DFT results

compound  symmetry  case  method  remark  result
tetragonal NbAl2  I4/mmm  -  PET-OMat-S (machine-learned potential)  -  volume 16.6 Å³/atom
monoclinic ordered In0.75Ga0.25N  Pm  (010)-plane biaxial strain: +2%  PET-MAD-S 1.6+D3(BJ) (machine-learned potential)  -  energy relative to the unstrained cell 9.441 meV/atom; mean in-plane stress, positive in tension 5.313 GPa
γ′-tetracobalt nitride  -  -  PBE  -  volume 10.3 Å³/atom
MnNiCl4  P4/nbm  -  PBEsol  -  density 3.710 g/cm³; mean distance to the nearest neighbour 2.303 Å; lattice constant a 6.246 Å; lattice constant c 5.861 Å; mean distance from the Cl site to its first shell of neighbours 2.228 Å
triclinic ordered SnS0.25Se0.75  P-1  -  rVV10  doubtful: the k-mesh, or the interpolation on it, may be too coarse  formation energy -0.54 eV/atom
Si5P6O25  R-3  +1.2% biaxial strain in the (0001) plane  HSE06@PBE  -  theoretical band gap 7.49 eV
rock-salt InN  Fm-3m  -  PBEsol  -  shear modulus (Hill average) 104.9 GPa; Young's modulus (Hill average) 263.3 GPa; elastic constant C11 287.9 GPa; elastic constant C12 124.9 GPa; elastic constant C44 124.1 GPa; Poisson's ratio (Hill average) 0.255
rhombohedral ordered Ba0.5Sr0.5TiO3  R3m  (0001)-plane biaxial strain: -2%  PBE+U  -  mean electron effective mass 0.70 m_e